Relaxed structures from a DFT study of interstitial H at the As core of the Frank partial of vacancy type in GaAs (F-43m)

They can include metastable forms and reference structures, such as a clean host or a free molecule. Learned potentials proposed many of the starting structures, and made any amorphous part.

The defect in the dipole's cell (As308Ga308H, charge +3), relaxed in r2SCAN:
617
Lattice="21.3215 -21.2769 -1.8854 20.0624 21.2769 1.9412 0 0 16.0337" pbc="T T T"
As 23.964 -11.874 0.048
Ga 26.28 -11.04 0.024
As 26.284 -8.583 0.03
Ga 28.53 -7.616 0.002
As 33.066 -7.444 0.031
Ga 7.862 -6.641 0.043
Ga 35.274 -6.253 0.05
As 28.501 -5.207 0.018
Ga 24.006 -4.544 0.04
As 7.91 -4.172 0.032
Ga 30.551 -3.887 0.031
As 35.279 -3.729 0.048
Ga 10.274 -3.631 -0.03
Ga 3.351 -2.953 0.029
As 24.106 -2.109 0.039
Ga 29.538 -1.693 0.038
Ga 26.368 -1.218 0.02
As 3.497 -0.468 0.04
As 37.713 -0.352 0.048
As 19.109 -18.341 0.09
Ga 21.495 -17.579 0.091
As 21.581 -15.117 0.071
Ga 23.935 -14.337 0.057
Ga 16.949 -14.104 0.077
As 16.999 -11.638 0.072
Ga 19.347 -10.952 0.066
Ga 12.434 -10.406 0.079
As 19.375 -8.501 0.065
As 12.444 -7.95 0.091
Ga 21.699 -7.757 0.053
Ga 14.816 -7.395 0.062
As 21.704 -5.311 0.055
As 14.846 -4.962 0.065
Ga 17.196 -4.332 0.07
Ga 37.64 -2.847 0.054
As 17.25 -1.912 0.091
Ga 19.567 -1.172 0.07
Ga 12.69 -0.628 0.119
Ga 14.959 2.101 0.24
As 12.597 1.702 0.935
Ga 9.469 7.57 1.777
As 7.357 6.19 1.936
As 14.097 7.674 1.925
As 9.53 10.028 1.869
As 16.309 11.037 1.948
Ga 11.679 11.342 1.912
Ga 27.451 -14.284 2.031
As 27.468 -11.784 2.036
Ga 29.678 -10.622 2.006
As 29.754 -8.159 2.025
Ga 25.144 -7.77 2.037
Ga 31.884 -6.783 2.039
As 25.144 -5.318 2.041
Ga 27.4 -4.389 2.022
As 31.882 -4.262 2.037
As 4.501 -3.832 2.031
Ga 6.889 -3.17 2.035
Ga 34.059 -2.925 2.045
As 27.728 -1.957 2.028
Ga 23.002 -1.245 2.047
As 7.168 -0.655 2.026
As 34.072 -0.302 2.04
Ga 4.808 0.319 2.02
Ga 31.885 0.993 2.029
As 22.994 1.183 2.042
Ga 25.303 1.957 2.027
As 4.968 2.821 2.008
As 32.161 3.477 2.02
Ga 7.365 3.616 2.023
Ga 34.548 4.03 2.024
As 25.308 4.366 2.018
As 18.539 4.53 2.039
Ga 27.656 4.929 2.016
Ga 20.831 5.312 2.021
As 34.653 6.517 2.013
As 27.727 7.365 2.002
As 20.849 7.749 1.991
Ga 30.11 7.865 2.006
Ga 23.164 8.488 1.993
Ga 16.347 8.6 1.963
As 30.123 10.324 1.999
As 23.187 10.929 1.979
Ga 25.527 11.609 1.986
Ga 18.616 11.876 1.962
As 25.56 14.055 1.976
As 18.637 14.329 1.953
Ga 20.977 15.11 1.964
As 21.043 17.569 1.957
As 22.681 -18.405 2.1
Ga 17.942 -17.491 2.093
As 25.115 -15.145 2.064
As 18.063 -15.012 2.081
Ga 20.423 -14.279 2.077
As 20.476 -11.816 2.069
As 13.545 -11.337 2.072
Ga 22.811 -11.048 2.055
Ga 15.902 -10.72 2.076
As 22.835 -8.589 2.054
As 15.92 -8.268 2.078
As 8.956 -7.564 2.055
Ga 18.271 -7.626 2.07
Ga 11.309 -6.967 2.066
As 18.293 -5.189 2.075
As 11.323 -4.481 2.073
Ga 20.61 -4.454 2.061
Ga 13.734 -4.131 2.072
As 20.693 -2.017 2.064
As 13.716 -1.733 2.085
Ga 16.094 -1.084 2.085
Ga 38.953 0.457 2.05
As 16.27 1.311 2.101
Ga 18.538 2.102 2.06
Ga 14.005 5.288 2.132
As 11.591 4.765 2.6
As 12.747 1.511 3.399
As 10.842 6.907 3.669
Ga 12.898 8.294 3.909
As 12.889 10.725 3.922
As 15.147 14.258 3.942
As 17.502 17.603 3.947
As 19.97 20.879 3.947
Ga 26.268 -11.04 4.042
As 26.275 -8.58 4.045
As 12.446 -7.938 4.047
Ga 28.506 -7.585 4.023
As 33.071 -7.457 4.04
As 28.488 -5.185 4.034
Ga 24.01 -4.546 4.048
Ga 30.548 -3.884 4.039
As 35.279 -3.73 4.047
Ga 3.35 -2.957 4.027
Ga 29.536 -1.691 4.019
Ga 26.37 -1.224 4.045
As 3.501 -0.473 3.999
Ga 1.161 0.399 3.995
As 30.543 0.498 4.037
Ga 35.366 0.518 4.036
As 26.407 1.157 4.04
Ga 21.868 2.024 4.047
Ga 15.06 2.124 4.027
As 8.544 2.613 4.048
As 35.621 3.048 4.032
Ga 3.746 3.655 3.994
As 28.742 4.122 4.04
As 21.918 4.457 4.032
Ga 31.133 4.478 4.037
Ga 24.227 5.198 4.036
Ga 17.445 5.36 4.045
As 31.212 6.939 4.016
Ga 33.581 7.478 4.02
As 24.275 7.629 3.998
As 17.444 7.79 3.986
Ga 26.617 8.281 3.984
Ga 19.742 8.597 3.996
As 26.642 10.715 3.984
As 19.749 11.042 3.973
Ga 29.018 11.252 3.999
Ga 15.132 11.783 3.951
Ga 22.076 11.804 3.981
As 22.118 14.259 3.971
Ga 24.471 14.972 3.982
Ga 17.467 15.136 3.954
Ga 19.871 18.403 3.956
As 19.109 -18.342 4.101
Ga 21.495 -17.582 4.105
As 21.58 -15.119 4.084
Ga 23.933 -14.341 4.072
Ga 16.948 -14.109 4.083
As 23.957 -11.877 4.062
As 17 -11.643 4.077
Ga 19.348 -10.954 4.074
Ga 12.44 -10.394 4.061
As 19.377 -8.503 4.072
Ga 21.701 -7.758 4.06
Ga 14.815 -7.375 4.088
Ga 7.856 -6.635 4.059
Ga 35.275 -6.255 4.055
As 21.708 -5.312 4.063
As 14.838 -4.936 4.1
Ga 17.192 -4.328 4.08
As 7.898 -4.162 4.064
Ga 37.639 -2.846 4.061
As 24.107 -2.112 4.054
As 17.253 -1.908 4.072
Ga 19.568 -1.165 4.058
Ga 12.703 -0.797 4.127
As 37.712 -0.351 4.053
Ga 8.242 0.109 4.148
As 19.567 1.267 4.091
As 15.181 4.516 4.085
Ga 10.265 -3.644 4.178
Ga 11.005 3.088 4.276
As 10.351 -1.222 4.812
Ga 28.624 1.829 4.797
Ga 9.538 7.347 5.786
As 9.591 9.889 5.827
As 7.34 6.154 5.897
As 13.997 7.532 5.937
Ga 11.68 11.32 5.924
Ga 27.484 -14.306 6.043
As 27.483 -11.8 6.034
Ga 29.708 -10.666 5.955
As 29.767 -8.187 6.001
Ga 25.141 -7.765 6.05
Ga 31.882 -6.782 6.037
Ga 27.4 -4.382 6.043
As 31.883 -4.259 6.043
As 4.466 -3.846 6.04
As 27.746 -1.953 6.044
As 34.132 -0.332 6.048
Ga 4.662 0.341 6.029
Ga 31.942 0.872 6.039
As 22.949 1.171 6.049
Ga 25.23 1.917 6.033
As 4.948 2.824 5.997
As 32.159 3.413 6.029
Ga 7.362 3.608 6.016
Ga 34.534 4.02 6.035
As 25.347 4.348 6.023
Ga 27.68 5.064 6.021
Ga 20.819 5.301 6.039
As 34.651 6.509 6.027
As 27.714 7.464 6.009
As 20.861 7.741 5.996
Ga 30.114 7.883 6.014
Ga 16.255 8.528 5.979
Ga 23.174 8.489 5.999
As 30.131 10.339 6.007
As 23.189 10.929 5.987
As 16.282 10.988 5.96
Ga 25.534 11.591 5.994
Ga 18.593 11.852 5.973
As 25.56 14.043 5.988
As 18.626 14.312 5.962
Ga 20.968 15.102 5.97
As 21.041 17.563 5.961
As 22.691 -18.404 6.113
Ga 17.94 -17.49 6.102
As 25.132 -15.146 6.074
As 18.06 -15.011 6.091
Ga 20.42 -14.279 6.086
As 20.474 -11.815 6.079
As 13.535 -11.316 6.079
Ga 22.808 -11.045 6.066
Ga 15.901 -10.733 6.081
As 22.834 -8.587 6.065
As 15.921 -8.286 6.08
As 8.972 -7.57 6.061
Ga 18.269 -7.631 6.078
Ga 11.359 -7.092 6.078
As 25.143 -5.314 6.055
As 18.289 -5.194 6.082
As 11.408 -4.663 6.085
Ga 20.605 -4.46 6.067
Ga 13.743 -4.006 6.102
Ga 6.831 -3.166 6.064
Ga 34.074 -2.941 6.052
As 20.665 -2.025 6.071
As 13.857 -1.557 6.139
Ga 22.979 -1.256 6.056
Ga 16.209 -1.032 6.089
As 6.922 -0.635 6.084
Ga 38.961 0.455 6.058
As 16.062 1.371 6.134
Ga 18.396 2.115 6.078
As 18.518 4.541 6.066
Ga 13.902 5.084 6.071
As 12.118 3.428 6.394
As 10.382 -1.187 7.342
Ga 28.624 1.831 7.27
As 10.695 6.878 7.832
Ga 12.827 8.212 7.929
As 12.872 10.674 7.932
As 15.14 14.251 7.949
Ga 26.281 -11.041 8.042
As 26.285 -8.583 8.048
Ga 28.531 -7.618 8.022
As 33.066 -7.444 8.046
As 28.502 -5.208 8.037
As 7.913 -4.169 8.047
Ga 30.551 -3.887 8.049
Ga 10.275 -3.617 7.985
Ga 3.35 -2.953 8.045
Ga 26.367 -1.218 8.038
Ga 8.333 0.207 7.96
Ga 1.159 0.4 8.034
As 30.541 0.498 8.039
As 26.407 1.163 8.03
As 8.582 2.831 8.037
As 35.621 3.045 8.04
Ga 3.763 3.656 8.001
As 28.741 4.128 8.009
As 21.93 4.455 8.037
Ga 31.133 4.479 8.017
Ga 24.235 5.198 8.011
As 31.212 6.941 8.017
Ga 33.578 7.492 8.025
As 24.273 7.628 8.009
As 17.453 7.789 7.979
Ga 26.615 8.278 8.029
Ga 19.748 8.594 7.989
As 26.639 10.712 8.01
As 19.75 11.039 7.978
Ga 29.014 11.25 8.009
Ga 15.111 11.767 7.953
Ga 22.075 11.8 7.987
As 22.109 14.253 7.978
Ga 24.458 14.963 7.986
Ga 17.463 15.134 7.961
As 17.503 17.603 7.954
Ga 19.877 18.406 7.963
As 19.995 20.883 7.955
As 19.109 -18.342 8.108
Ga 21.495 -17.579 8.11
As 21.582 -15.117 8.089
Ga 23.936 -14.338 8.075
Ga 16.95 -14.104 8.095
As 23.965 -11.875 8.066
As 16.999 -11.637 8.089
Ga 19.347 -10.952 8.083
Ga 12.434 -10.404 8.095
As 19.375 -8.501 8.082
As 12.444 -7.947 8.107
Ga 21.699 -7.757 8.07
Ga 14.815 -7.39 8.078
Ga 7.864 -6.638 8.059
Ga 35.274 -6.253 8.065
As 21.704 -5.31 8.072
As 14.844 -4.955 8.079
Ga 24.005 -4.544 8.058
Ga 17.194 -4.327 8.087
As 35.279 -3.729 8.065
Ga 37.64 -2.847 8.07
As 24.105 -2.109 8.057
As 17.247 -1.907 8.109
Ga 29.538 -1.693 8.056
Ga 19.565 -1.17 8.086
Ga 12.698 -0.592 8.109
As 3.496 -0.468 8.057
As 37.713 -0.352 8.065
Ga 35.367 0.516 8.061
As 19.571 1.262 8.053
Ga 21.87 2.021 8.054
Ga 10.701 4.38 8.122
As 15.126 4.526 8.107
Ga 17.402 5.362 8.072
Ga 14.963 2.124 8.232
As 12.604 1.748 8.874
Ga 9.466 7.571 9.802
As 14.098 7.668 9.931
As 9.53 10.029 9.889
Ga 11.679 11.342 9.924
Ga 27.452 -14.286 10.046
Ga 29.681 -10.628 10.028
As 29.756 -8.163 10.046
Ga 27.4 -4.389 10.04
As 4.503 -3.831 10.047
Ga 6.89 -3.167 10.048
As 27.728 -1.957 10.045
As 7.171 -0.652 10.034
Ga 4.809 0.319 10.035
Ga 31.885 0.992 10.046
Ga 25.301 1.957 10.044
As 4.965 2.821 10.022
As 32.161 3.477 10.037
Ga 7.36 3.618 10.016
Ga 34.548 4.03 10.041
As 25.307 4.366 10.036
Ga 27.656 4.929 10.034
Ga 20.838 5.313 10.038
As 7.354 6.191 9.951
As 34.653 6.518 10.03
As 27.727 7.366 10.019
As 20.85 7.75 10.006
Ga 30.11 7.865 10.023
Ga 23.165 8.489 10.009
Ga 16.345 8.599 9.974
As 30.124 10.324 10.015
As 23.188 10.93 9.996
As 16.308 11.037 9.963
Ga 25.528 11.61 10.003
Ga 18.616 11.876 9.978
As 25.561 14.057 9.993
As 18.636 14.329 9.969
Ga 20.976 15.111 9.98
As 21.043 17.569 9.974
As 22.684 -18.405 10.119
Ga 17.942 -17.491 10.111
As 25.116 -15.145 10.082
As 18.063 -15.012 10.099
Ga 20.424 -14.279 10.094
As 20.476 -11.816 10.086
As 27.469 -11.785 10.055
As 13.545 -11.336 10.089
Ga 22.811 -11.048 10.072
Ga 15.902 -10.718 10.092
As 22.835 -8.589 10.071
As 15.919 -8.265 10.093
Ga 25.144 -7.77 10.054
As 8.957 -7.563 10.071
Ga 18.27 -7.624 10.087
Ga 11.309 -6.963 10.082
Ga 31.885 -6.786 10.056
As 25.143 -5.318 10.059
As 18.291 -5.186 10.092
As 11.324 -4.478 10.086
Ga 20.608 -4.453 10.078
As 31.883 -4.265 10.054
Ga 13.734 -4.116 10.085
Ga 34.06 -2.926 10.062
As 20.69 -2.016 10.081
As 13.705 -1.718 10.091
Ga 22.999 -1.244 10.065
Ga 16.085 -1.076 10.102
As 34.073 -0.303 10.057
Ga 38.953 0.457 10.068
As 22.992 1.183 10.06
As 16.262 1.318 10.109
Ga 18.531 2.1 10.079
As 18.549 4.529 10.052
Ga 14.006 5.277 10.123
As 11.579 4.763 10.498
As 12.766 1.479 11.405
As 10.85 6.876 11.677
Ga 12.889 8.291 11.903
As 12.888 10.724 11.934
Ga 28.506 -7.584 12.04
Ga 3.352 -2.955 12.044
Ga 29.536 -1.691 12.036
As 3.503 -0.471 12.016
Ga 1.163 0.399 12.012
Ga 15.059 2.116 12.049
As 8.534 2.606 12.047
As 35.621 3.048 12.049
Ga 3.751 3.655 12.011
As 31.213 6.939 12.033
Ga 33.581 7.478 12.037
As 24.274 7.629 12.015
As 17.445 7.793 11.999
Ga 26.617 8.281 12.001
Ga 19.744 8.598 12.01
As 26.642 10.716 12.001
As 19.751 11.044 11.989
Ga 29.019 11.253 12.016
Ga 15.131 11.783 11.963
Ga 22.077 11.805 11.997
As 15.146 14.258 11.957
As 22.119 14.26 11.987
Ga 24.472 14.973 11.998
Ga 17.467 15.136 11.971
As 17.502 17.603 11.963
Ga 19.871 18.404 11.973
As 19.97 20.88 11.965
As 19.11 -18.342 12.119
Ga 21.496 -17.583 12.122
As 21.58 -15.12 12.101
Ga 23.933 -14.341 12.089
Ga 16.948 -14.109 12.1
As 23.957 -11.877 12.079
As 16.999 -11.642 12.093
Ga 19.347 -10.953 12.09
Ga 26.268 -11.04 12.059
Ga 12.44 -10.394 12.078
As 26.275 -8.581 12.062
As 19.376 -8.502 12.089
As 12.446 -7.937 12.063
Ga 21.7 -7.758 12.077
As 33.073 -7.46 12.057
Ga 14.814 -7.372 12.104
Ga 7.855 -6.636 12.075
Ga 35.276 -6.255 12.072
As 21.707 -5.312 12.079
As 28.488 -5.185 12.051
As 14.835 -4.932 12.114
Ga 24.009 -4.546 12.065
Ga 17.19 -4.326 12.098
As 7.896 -4.163 12.079
Ga 30.549 -3.884 12.056
As 35.279 -3.731 12.064
Ga 37.64 -2.846 12.078
As 24.106 -2.111 12.07
As 17.247 -1.905 12.088
Ga 19.564 -1.164 12.076
Ga 26.369 -1.223 12.061
As 37.712 -0.351 12.07
As 30.543 0.498 12.054
Ga 35.366 0.518 12.053
As 26.407 1.158 12.056
As 19.562 1.267 12.11
Ga 21.865 2.024 12.066
Ga 10.994 3.045 12.104
As 28.742 4.122 12.057
As 15.193 4.511 12.077
As 21.919 4.457 12.052
Ga 31.133 4.478 12.054
Ga 24.228 5.199 12.055
Ga 17.457 5.362 12.053
Ga 10.264 -3.651 12.193
Ga 12.7 -0.808 12.157
Ga 8.241 0.098 12.16
As 10.348 -1.231 12.833
Ga 28.624 1.829 12.813
Ga 9.555 7.329 13.816
As 9.599 9.875 13.847
As 7.346 6.156 13.915
Ga 11.683 11.316 13.94
As 27.484 -11.802 14.05
Ga 29.709 -10.668 13.969
As 29.768 -8.189 14.016
Ga 4.664 0.341 14.046
Ga 25.23 1.917 14.05
As 4.962 2.824 14.015
As 32.159 3.413 14.046
Ga 7.381 3.618 14.032
As 25.347 4.348 14.041
Ga 27.68 5.064 14.038
As 34.651 6.51 14.044
As 27.714 7.464 14.026
As 14.011 7.606 13.953
As 20.859 7.741 14.013
Ga 30.114 7.884 14.031
Ga 23.173 8.489 14.017
Ga 16.281 8.556 13.996
As 30.131 10.339 14.023
As 23.188 10.928 14.004
As 16.29 11.007 13.976
Ga 25.533 11.59 14.011
Ga 18.601 11.861 13.99
As 25.559 14.042 14.005
As 18.629 14.318 13.979
Ga 20.971 15.105 13.987
As 21.043 17.565 13.978
As 22.695 -18.404 14.129
Ga 17.94 -17.49 14.118
As 25.134 -15.146 14.09
As 18.06 -15.01 14.107
Ga 20.419 -14.278 14.102
Ga 27.486 -14.307 14.063
As 20.474 -11.815 14.095
As 13.535 -11.316 14.096
Ga 22.807 -11.045 14.083
Ga 15.901 -10.733 14.097
As 22.834 -8.587 14.081
As 15.921 -8.286 14.095
Ga 25.141 -7.765 14.066
As 8.97 -7.572 14.078
Ga 18.269 -7.631 14.094
Ga 11.358 -7.097 14.095
Ga 31.884 -6.784 14.053
As 25.143 -5.314 14.071
As 18.288 -5.195 14.097
As 11.408 -4.668 14.101
Ga 20.605 -4.461 14.084
Ga 27.399 -4.38 14.059
As 31.884 -4.26 14.06
Ga 13.744 -4.015 14.123
As 4.466 -3.847 14.057
Ga 6.832 -3.17 14.08
Ga 34.075 -2.942 14.069
As 20.664 -2.026 14.086
As 27.745 -1.952 14.059
Ga 22.978 -1.256 14.072
Ga 16.206 -1.037 14.108
As 6.922 -0.637 14.1
As 34.132 -0.333 14.065
Ga 38.962 0.455 14.075
Ga 31.943 0.872 14.056
As 22.95 1.171 14.066
Ga 18.394 2.116 14.099
Ga 34.534 4.02 14.052
As 18.512 4.541 14.083
Ga 14.035 5.2 14.073
Ga 20.817 5.301 14.057
As 13.855 -1.567 14.17
As 16.055 1.368 14.161
As 11.959 3.847 14.23
H 12.687 2.543 14.499
Ga 28.624 1.831 15.286
As 10.378 -1.199 15.363
As 10.713 6.83 15.866
Ga 8.33 0.184 15.986
As 26.408 1.163 16.046
Ga 3.77 3.656 16.018
As 28.741 4.128 16.026
Ga 31.134 4.479 16.034
Ga 24.233 5.197 16.028
As 31.212 6.941 16.034
Ga 33.577 7.492 16.042
As 24.272 7.628 16.026
As 17.449 7.785 15.999
Ga 12.819 8.211 15.964
Ga 26.615 8.277 16.046
Ga 19.747 8.591 16.008
As 12.87 10.674 15.952
As 26.638 10.711 16.027
As 19.749 11.037 15.996
Ga 29.013 11.249 16.026
Ga 15.111 11.768 15.974
Ga 22.074 11.799 16.004
As 15.14 14.251 15.967
As 22.109 14.252 15.995
Ga 24.457 14.961 16.003
Ga 17.463 15.134 15.979
As 17.503 17.604 15.971
Ga 19.878 18.406 15.98
As 19.995 20.883 15.972
Ga 1.159 0.401 16.05
As 30.541 0.499 16.056
Ga 35.367 0.517 16.078
As 19.573 1.26 16.069
Ga 21.872 2.021 16.07
As 8.58 2.815 16.068
As 35.621 3.046 16.056
As 15.104 4.509 16.138
As 21.928 4.455 16.055
Ga 17.391 5.355 16.09
Ga 10.688 4.305 16.312
